First-principles data

DFT-r2SCAN run on LiCr2F6 (lithium chromium fluoride) (Pc) finished: mass per unit volume = 3.70 g cm⁻³, cohesive energy E_c = 4.53 eV per atom
DFT-r2SCAN run on Heusler Ni2ZrGa (Fm-3m) finished: elastic shear modulus = 27 GPa, Young's modulus (Y) = 77 GPa
r²SCAN+U run on K2MnI4 (I-42m) finished: V/N = 60 Å3/atom
DFT-r2SCAN run on sodium orthostannate (Na4SnO4) (P-43m) finished: magnetic moment = 0.0 Bohr magnetons per atom
DFT-r2SCAN run on intermetallic MgAgAu (P63/mmc) finished: V/N = 18 Å3/atom
r²SCAN+U run on MnNpF7 (manganese neptunium fluoride) (Imma) finished: magnetic moment = 0.8 Bohr magnetons per atom
DFT-r2SCAN run on intermetallic MgAg3Al2 (P-3m1), spin polarisation off finished: formation energy per atom = -0.1 eV per atom
DFT-r2SCAN run on intermetallic MgNiGa (Imma) finished: mass per unit volume = 5.87 g cm⁻³, cohesive energy E_c = 3.44 eV per atom, electronic DOS g(E_F) = 0.30 per eV per atom